Computed values

With TPSS, we obtain for HfScAs in Pmm2 (remark: doubtful) a ΔE_mix vs. P4/nmm Sc2As and P4/nmm Hf2As of 42.05 meV per atom.